crystal & case & theory & remark & result \\
\hline
gaseous SeHI & name: hydridoiodoselenium & binary-encounter-Bethe (BEB) theory on Hartree-Fock orbitals with an ωB97M-V threshold & not checked against measurements & total electron impact ionisation cross-section at 10 eV 0.263 Å²; total electron impact ionisation cross-section at 12 eV 1.11 Å²; total electron impact ionisation cross-section at 15 eV 2.95 Å²; total electron impact ionisation cross-section at 20 eV 5.55 Å²; total electron impact ionisation cross-section at 30 eV 8.34 Å²; total electron impact ionisation cross-section at 50 eV 9.89 Å² \\
H-containing amorphous SiOCN (11 at.% H, simulated as Si₄₀O₄₀N₁₈C₁₀H₁₄) & reaction Si-N + HCl → Si-Cl + H-N of one molecule with one Si-N bond, at one 1.74 Å bond picked as typical, with the attacked Si bonded to 3 O and 1 N, and the leaving N to 1 H and 2 Si at angles of 107° and 139° to the bond, with the molecule beside it, before it reacts & r2SCAN+rVV10 & the glass is a bond-switching model & QTAIM charge of the attacked Si center 3.22 e; Bader charge of the leaving nitrogen -1.96 e; QTAIM charge of the molecule's Cl atom -0.39 e; Bader charge of the transferred hydrogen 0.38 e \\
bare a-InGaZnO₄ & surface Ga atom (bonded to 4 O, and to F of the adsorbate; 1.9 Å below the adsorbate-free surface's top heavy atom) beside reacted CF2 (split into CF (on Ga and O) and F (on Ga and Zn)), θ = 0.86 nm⁻² & HSE06 ΔSCF on r2SCAN+rVV10 geometries & its lab check passed, but had no case like this; one small patch, and a learned potential made the glass; other products may be lower & Ga 2p3/2 relative binding energy (substrate line set to zero) 0.78 eV \\
amorphous In-Zn oxide (In:Zn = 1:2) & O atom (bonded to 2 In and 1 Zn; to 2 In and 2 Zn without the defect; 2.30 Å from the defect) at an O vacancy (charge +2; the missing O was bonded to 4 In; nearest metals In at 2.4 Å, In at 2.4 Å, In at 2.5 Å, In at 2.7 Å and Zn at 3.0 Å) & LAK on r2SCAN geometries & such values missed their lab check; a learned potential made the glass; the structure isn't a minimum in HSE06 & ¹⁷O quadrupolar coupling constant C_Q 2.60 MHz \\
reactant complex of the gas-phase abstraction Si(CH3)3(N(CH3)2) + OH → Si(CH2)(CH3)2(N(CH3)2) + H2O & 2S+1 = 2 & ωB97X-D3(BJ) & - & scissile C–H bond distance 1.10 Å; Mayer bond order of the reaction's scissile C–H bond 0.92; r(O–H) for the bond made in the reaction 2.60 Å; O-H Mayer bond order (bond formed by the reaction) 0.00 \\
bare Ru(0001) & tetrakis(dimethylamido)hafnium adsorbed on a full inhibitor layer of methoxytrimethylsilane (bound by SiMe3(OMe) → SiC4H11O* + ½ H2; 2.5 per nm²), less one molecule per cell,, 1.57 nm² cell & transition-state theory on rev-vdW-DF2//r2SCAN+rVV10 & not checked against measurements; with estimated vibrations & log10 k_des (k_des in s⁻¹) for desorption of the intact molecule at 150 °C 11.5 \\
isolated neutral Ga–Tl atom pair & lowest potential curve found, separated-atom asymptote set to zero & scalar-relativistic PBE0 & not checked against measurements & interaction energy at a separation of 0.35 Å 8699.9 eV; interaction energy at a separation of 0.4 Å 5981.6 eV; interaction energy at a separation of 0.45 Å 4230.9 eV; interaction energy at a separation of 0.5 Å 3029.6 eV; interaction energy at a separation of 0.6 Å 1594.9 eV; interaction energy at a separation of 0.7 Å 898.4 eV \\
Sc-substituted polar orthorhombic ZrO₂ with Sc on 6.25% of cation sites and 1.56% of the O sites vacant to compensate it & (001) film, in-plane biaxial strain +2%, a single quasi-random Zr₃₀Sc₂O₆₃ configuration & r2SCAN meta-GGA & not checked against measurements & a 5.382 Å; lattice constant b 5.172 Å; c-axis lattice parameter 5.052 Å \\